Computed values

[HSE06 hybrid DFT] Sr3V2O8 [C2], (100) surface, 13.1 Å film: CBM depth below vacuum = 1.97 eV
[MACE-MPA-0 (machine-learned potential)] triclinic LiCdInTe3 [P1]: bulk modulus B_0 = 27 GPa
[r2SCAN meta-GGA] tetragonal MgScZr2C [P4/mmm], point defect Si_C, 1 of 6 replaced: electronic DOS in a window of about ±0.4 eV centered on the Fermi energy = 0.636 states/eV per atom
[SCAN+rVV10] hexagonal YScPt [P-62m], (10-10) face, 18.3 Å thick film (remark: doubtful: it includes the strain energy of another functional's geometry): E_surf = 1.50 J m⁻²
[r2SCAN meta-GGA] RhBO3 [R-3c]: unit-cell edge length a = 4.657 Å, unit cell dimension c = 14.43 Å [experimental value: a = 4.615, c = 14.349 Å (calcite)]
[DFT (PBEsol)] monoclinic V2Pd5 [C2/c], (001) face, 7.0 Å thick film: work function φ = 4.53 eV
[r2SCAN meta-GGA] orthorhombic BaMgF4 [Cmc2_1], (010) face, 14.6 Å thick film: ionization potential = 8.52 eV
[DFT (PBEsol)] cubic Ca6HfS8 [Fm-3m], neutral point defect V_Ca, 30-atom supercell (remark: doubtful: the moment doesn't fit the electron count, so bands are partly filled on this k-mesh): theoretical max. energy gap near E_F = 2.104 eV, theoretical energy gap between occupied and unoccupied states = 0.000 eV
[SOGGA] rhombohedral CaPdCuZn [R3m], point defect Sr_Ca, 1 of 8 replaced: electronic DOS in a window of about ±0.4 eV centered on the Fermi energy = 0.422 states/eV per atom
[r2SCAN meta-GGA] tetragonal Sr2NiO3Cl [P4/nmm]: mean atomic volume = 15.3 Å^3/atom
[DFT (PBEsol)] triclinic Sr4Zr4O11 [P1], neutral point defect V_Zr (site 3 of 4), 38-atom supercell, elemental reference states: defect formation energy = 1.47 eV
[WC] rhombohedral InAl3As3Sb [R3m]: conduction-band effective mass = 0.07 m₀
[DFT-LDA] HfSTe, point defect Br_S in a sheet, 25% Br-doped: electronic DOS in a window of about ±0.4 eV centered on the Fermi energy = 0.361 states/eV per atom
[r2SCAN meta-GGA] monoclinic Ta2InSe2S2 [Cm]: unit-cell edge length a = 6.809 Å, length of lattice vector b = 16.05 Å, unit cell dimension c = 3.424 Å
[DFT (PBEsol)] BaSi2 [P4332], Bi substituting for Si, 1 in 32: substitution energy = 0.62 eV
[r2SCAN+D3(BJ)] monoclinic ordered HfTe1.25S0.75 [Cm]: mean atomic volume = 28.2 Å^3/atom
[DFT (PBEsol)] ordered Sr0.5Ca0.5Ga, slab cut parallel to the (010) plane, ≈8-Å-thick layer with the outermost Ca substituted by Mg, indices in the ordered crystal's lattice basis: average nearest-neighbour interatomic distance = 2.847 Å, out-of-plane distance between the outermost atoms = 6.523 Å, separation between a replacement atom and the closest atom in the rest of the thin film = 2.866 Å
[HSE06 hybrid DFT] cubic RbKNaSb [F-43m], neutral point defect V_K, 32-atom supercell: highest spin magnetic moment among all atomic sites = 0.088 Bohr magnetons
[HSE06 hybrid DFT] tetragonal TaNbRu5Co [P4/mmm], neutral point defect V_Ru (next to 4 Nb and 8 Ru), 32-atom supercell, elemental reference states (remark: doubtful: it includes the strain energy of another functional's geometry): defect formation energy = 2.57 eV
[HSE06 hybrid DFT] monoclinic Ca5Ga2N4 [P2_1/c], point defect Mg_Ca (site 3 of 3), 1 of 20 replaced (remark: doubtful: it includes the strain energy of another functional's geometry): substitution energy = 0.74 eV
[DFT (PBEsol)] hexagonal Mg7Sb [P-6m2], point defect Cd_Mg (site 2 of 3), 1 of 42 replaced (remark: doubtful): substitution energy = -0.22 eV
[DFT (PBEsol)] Pd5SnGe [P4/mmm], Mg substituting for Sn, 1 in 4: electronic DOS in a window of about ±0.4 eV centered on the Fermi energy = 0.259 states/eV per atom
[PET-OMAD-S (machine-learned potential)] monoclinic CsTi5Se8 [C2/m], point defect Br_Se (site 3 of 4), 1 of 16 replaced: substitution energy = 0.10 eV
[PBEsol+D3(BJ)] Sb6S3Se2Te4 [Cm], sheet, 2 layers (remark: doubtful): ionization potential = 4.76 eV